Calculated properties

NbV$_{3}$Mo$_{2}$Si$_{4}$ [No. 38] by r²SCAN-L (remark: doubtful: it includes the strain energy of another functional's geometry) => energy of mixing from Nb2MoSi2 and V2MoSi2 in the P4/mbm structure 16.94 meV/atom
NbVMoSi2 [Cmmm] by r²SCAN-L (remark: doubtful: it includes the strain energy of another functional's geometry) => energy of mixing from Nb2MoSi2 and V2MoSi2 in the P4/mbm structure 17.85 meV/atom